According to optB88-vdW//rev-vdW-DF2, the elementary step *SiClF → *SiF + *Cl on the Ni/Si-terminated (010) facet of NiSi in the cell setting with b < a < c (remark: not checked against measurements) has an energy of reaction with all species adsorbed separately of -0.27 eV.
At the r²SCAN+rVV10 level, the reaction O-H* + HfI4 → O-HfI3* + HI at a full inhibitor layer of bis(dimethylamino)dimethylsilane (bound by SiMe2(NMe2)2 + H* → SiC4H12N* + C2H7N; 2.1 per nm²), less one molecule per cell, on amorphous SiO2 with 4.1 OH per nm² (1.45 nm² cell) (remark: not checked against measurements; one patch of a glass that a learned potential made; the reference layer relaxed to a lower form; the slab has a lower form) shows a ΔEr for forming the adsorbed products from the non-interacting reactants of -0.41 eV.
According to optB88-vdW//rev-vdW-DF2, the reaction Sc(Me-amd)3* → Sc(CH3NC(CH3)NCH2)(Me-amd)2* + H* on Al/Sc-terminated Al3Sc(111) (Me-amd: N,N'-dimethylacetamidinate) (remark: this method puts whole depositions too far uphill) has an energy of reaction with all species adsorbed separately of -0.10 eV.
According to r²SCAN+rVV10//rev-vdW-DF2, the dissociation of SiIN(C(CH3)(NCH3))(CH3)* into Me-amd* and SiI* on Co/Si-terminated CoSi(100) (Me-amd: N,N'-dimethylacetamidinate) (remark: not checked against measurements; an adsorbate has partly split; close to its periodic image, so may depend on the cell's size; the slab's lower magnetic state isn't used) has an energy of reaction with all species adsorbed separately of -0.46 eV.
According to rev-vdW-DF2//r²SCAN+rVV10, the reaction Cl* + H* → HCl(g) (recombinative desorption) at two bonded surface atoms (Ge-Cl and Ge-H) on otherwise H-saturated Ge(110) (surface cell area 1.36 nm²) (remark: not checked against measurements) has a ΔE to the non-interacting products (reaction energy) of 1.72 eV, a reaction energy ΔE before by-product desorption, products adsorbed of 1.51 eV and a desorption energy of the gaseous product of 0.21 eV.
According to rev-vdW-DF2//r²SCAN+rVV10, the etch step *RuF3 + *F → RuF4(g) (the Ru is an adatom, and takes F from the terrace) on (0001) surface of ruthenium carrying 1.0 F per nm² on the terrace (surface unit cell of 1.01 nm²) (remark: not checked against measurements; a structure isn't fully relaxed) has an E_rxn to the adsorbed product state of 0.56 eV and a reaction energy to the most stable adsorbed product state found of 0.54 eV.
According to rev-vdW-DF2, the decomposition of surface-bound NH2N to surface-bound NH2 and nitrogen adatom on Ni(111) (remark: not checked against measurements) has an energy of reaction with all species adsorbed separately of -0.82 eV.
At the optB88-vdW//r²SCAN+rVV10 level, the reaction HfCp(NMe2)3 → C11H22HfN3* + H* (by C-H scission; HfCp(NMe2)3 = (cyclopentadienyl)tris(dimethylamido)hafnium) at a full inhibitor layer of butylamine (bound by BuNH2 → C4H10N* + ½ H2; 6.1 per nm²), less one molecule per cell, on clean (111) facet of Cu (1.48 nm² surface unit cell) (remark: not checked against measurements; a product has no bond to the surface, and might desorb; a surface atom is drawn up, over an unknown barrier) shows a ΔEr for forming the adsorbed products from the non-interacting reactants of 1.10 eV.
According to optB88-vdW//rev-vdW-DF2, the reaction Mo(C6H6)* → Mo(cyclo[CCHCHCHCHCH])* + H* on Mo(110) (remark: this method puts whole depositions too far uphill) has an energy of reaction with all species adsorbed separately of -0.37 eV.
At the optB88-vdW//rev-vdW-DF2 level, the reaction TiCpCl2* → TiCl2* + (Cp)* on N/Ti-terminated TiN(100) (remark: this method puts whole depositions too far uphill) shows an energy of reaction with all species adsorbed separately of 0.97 eV.
According to rev-vdW-DF2 on r²SCAN+rVV10 geometries, the reaction Zr-O + H2 → Zr-H + H-O of one molecule with one Zr-O bond in amorphous-phase ZrO2 (one 2.16 Å bond screened for low product energy, nearest neighbours 6 O for the attacked Zr and 3 Zr for the leaving O, whose remaining bonds lie 101° and 102° from this one) (remark: the same calculation in r2SCAN+rVV10 missed its lab check on reaction energies; a learned potential made the glass; other bonds change too; the search is unsure in glasses with a metal; the attacked bond doesn't fully break; includes a lasting rearrangement of the glass) has an overall reaction energy from the free gas molecule and guest-free glass to the product (negative if downhill) of 0.50 eV.
According to PBE0-D3(BJ) on r²SCAN+rVV10 geometries, the reaction Si-O + HCl → Si-Cl + H-O of one molecule with one Si-O bond in organosilicate glass (SiCOH) with one methyl group to each Si (modelled as Si22C22O33H66) (at one 1.63 Å bond picked as typical, with the attacked Si bonded to 3 O and 1 C, and the leaving O to 2 Si at an angle of 133° to the bond) (remark: the same calculation in r2SCAN+rVV10 missed its lab check on reaction energies; the glass is a bond-switching model) has an overall reaction energy from the free gas molecule and guest-free glass to the product (negative if downhill) of 0.34 eV.
At the r²SCAN+rVV10 level, the reaction O-[C3H9Si]* + Hf(NMe2)4 → O-Hf(NMe2)3* + [C3H9Si]NMe2 (Hf(NMe2)4 = tetrakis(dimethylamido)hafnium) at a full inhibitor layer of hexamethyldisilazane (bound by SiMe3(NHSiMe3) + H* → SiC3H9* + SiC3H11N; 2.5 per nm²) on a-HfO2 with an OH site density of 6.7 sites/nm² (1.19 nm² surface unit cell) (remark: not checked against measurements; one patch of a glass that a learned potential made; other bonds change too) shows a ΔEr for forming the adsorbed products from the non-interacting reactants of -0.33 eV and an overall energy change of reaction from isolated reactants to isolated products of -0.22 eV.
At the RPBE//rev-vdW-DF2 level, the reaction Rh(acac)2* → Rh(acac)* + acac* on Al/Rh-terminated RhAl(110) (acac: acetylacetonate) (remark: this method puts whole depositions too far uphill) shows an energy of reaction with all species adsorbed separately of -0.65 eV.
At the rev-vdW-DF2 level, HCHO(a) → HCO(a) + H(a) on the Ir(111) surface with a preadsorbed fluorine density of 13.6 atoms/nm² (1.03 nm² surface supercell) (remark: not checked against measurements) shows an energy of reaction with all species adsorbed separately of -0.33 eV.
According to r²SCAN+rVV10, the etch step (*NH)2(*O)SiF + HF(g) → (*NH)(*O)SiF2 + *NH2 (HF breaking the Si-N back bond) on NH2/OH/NH-terminated a-Si2N2O (1.7, 3.4 and 3.4 groups/nm², respectively) (site: Si, initial bonds (Å): F 1.59, O 1.64, N 1.69, N 1.71, bond broken: 1.71 Å, cell area: 1.18 nm²) (remark: not checked against measurements; its edge-sharing tetrahedra may be unusually reactive; one patch of a glass that a learned potential made; one site of one small amorphous model; the surface is metastable, as it has a lower form) has a ΔE (separated reactants → product) of -1.32 eV.
According to optB88-vdW//r²SCAN+rVV10, the reaction Cl* + SiMe3(NMe2) → NMe2* + SiMe3Cl (SiMe3(NMe2) = (dimethylamino)trimethylsilane) on Cl- and NH-capped β-Si3N4(0001) (6.0 and 6.0 sites/nm², respectively) (1.50 nm² surface unit cell) (remark: not checked against measurements) has a ΔEr for forming the adsorbed products from the non-interacting reactants of -0.65 eV, an overall energy change of reaction from isolated reactants to isolated products of -0.22 eV and a desorption energy of the gaseous by-product of 0.43 eV.
According to optB88-vdW//rev-vdW-DF2, the reaction SiF* + H* → HF* + Si* on Si-terminated hexagonal MoSi2(10-11) (remark: not checked against measurements) has an energy of reaction with all species adsorbed separately of 1.56 eV.
According to optB88-vdW//rev-vdW-DF2, TaCl2(ads) → TaCl(ads) + Cl(ads) on Si-terminated TaSi2(10-12) (remark: this method puts whole depositions too far uphill) has an energy of reaction with all species adsorbed separately of -0.08 eV.
At the optB88-vdW//rev-vdW-DF2 level, the elementary step *BN → *B + *N on the Si-terminated (111) surface of NiSi2 (remark: not checked against measurements) shows an energy of reaction with all species adsorbed separately of 1.88 eV.
According to r²SCAN+rVV10//rev-vdW-DF2, the reaction Al(CH2CHCH2)(C2H5)2* → Al(C2H5)2* + CH2CHCH2* on Al/Ni-terminated NiAl(110) (remark: this method puts whole depositions too far uphill) has an energy of reaction with all species adsorbed separately of -0.15 eV.
At the r²SCAN+rVV10//rev-vdW-DF2 level, CH3CCH3* dissociation into CH3CCH2* and H* on the Si-terminated C49-TiSi2(021) surface (a < c < b) (remark: not checked against measurements) shows an energy of reaction with all species adsorbed separately of -0.36 eV.
At the rev-vdW-DF2//r²SCAN+rVV10 level, the reaction Et* + H* → C2H6 (ligand's removal by adsorbed hydrogen; following C2H6 → Et* + H*) on unpassivated Rh(111) surface (surface cell area 0.99 nm²) (remark: not checked against measurements; its electronic state is in doubt; r2SCAN+rVV10's magnetism here may be an artefact) shows a ΔE to the non-interacting products (reaction energy) of 0.20 eV, a reaction energy ΔE before by-product desorption, products adsorbed of -0.07 eV and a desorption energy of the gaseous product of 0.27 eV.
At the PBE0-D3(BJ) on r²SCAN+rVV10 geometries level, the reaction Si-O + NH3 → Si-NH2 + H-O of one molecule with one Si-O bond in organosilicate glass (SiCOH) with CH3/Si = 2/3 (Si27C18O45H54 model) (site selected as typical, Si–O distance 1.61 Å, first shell of 4 O for the attacked Si and 2 Si for the leaving O, Si–O–Si = 145°) (remark: the same calculation in r2SCAN+rVV10 missed its lab check on reaction energies; the glass is a bond-switching model) shows an overall reaction energy from the free gas molecule and guest-free glass to the product (negative if downhill) of 0.65 eV.
According to RPBE//r²SCAN+rVV10, the reaction AsH2* → AsH* + H* (decomposition of an adsorbed fragment; the group's H moves to a surface Si atom that is two bonds from its site, and its As atom bonds to a surface Si atom that is two bonds from its site) at the two atoms of one dimer (Si-AsH2 and Si-H) on otherwise clean Si(001)-2×1 (2.36 nm² cell) (remark: not checked against measurements; a bare dimer is flat rather than buckled in some state; its electronic state is in doubt) has a ΔE_rxn of -0.40 eV.
According to optB88-vdW//rev-vdW-DF2, the reaction Al(N(CH3)2)(acac)* → Al(N(CH3)2)* + acac* on Al-terminated θ-CuAl2(001) (acac: acetylacetonate) (remark: this method puts whole depositions too far uphill; the surface itself rearranges) has an energy of reaction with all species adsorbed separately of 0.36 eV.
According to RPBE//rev-vdW-DF2, the decomposition of surface-bound CH3NH to surface-bound CH3N and hydrogen adatom on W(110) (remark: not checked against measurements) has an energy of reaction with all species adsorbed separately of -1.04 eV.
According to optB88-vdW//rev-vdW-DF2, Al(CH3CH(CH2)CH3)I* → Al(CH3CH(CH2)CH3)* + I* on Al-terminated Al3Ta(110) (remark: this method puts whole depositions too far uphill) has an energy of reaction with all species adsorbed separately of 0.32 eV.
At the r²SCAN+rVV10//rev-vdW-DF2 level, the reaction Ni(EtCp)* + H* → Ni* + EtCpH* on Ni-terminated δ-Ni2Si(100) (axes b < a < c) (EtCpH: 1-ethylcyclopentadiene) (remark: this method puts whole depositions too far uphill) shows an energy of reaction with all species adsorbed separately of 0.30 eV.
At the optB88-vdW//rev-vdW-DF2 level, the reaction Mo(N(CH3)2)3(NH)* → Mo(N(CH3)2)3* + NH* on Mo/N-terminated β-Mo2N(001) (remark: this method puts whole depositions too far uphill) shows an energy of reaction with all species adsorbed separately of -0.20 eV.
According to r²SCAN+rVV10, the reaction BuSH → SBu* + H* (by S-H scission; BuSH = butanethiol) on bare (100) face of TiC (1.21 nm² surface unit cell) (remark: not checked against measurements) has a reaction energy to the adsorbed products relative to the separated reactants (annealed surface) of -1.76 eV.
According to rev-vdW-DF2, the reaction Sc(Cp)* → Sc(cyclo[CCHCHCHCH])* + H* on Sc/Si-terminated ScSi(010) (axes c < a < b) (remark: this method puts whole depositions too far uphill; the program warned about an electronic state) has an energy of reaction with all species adsorbed separately of -0.16 eV.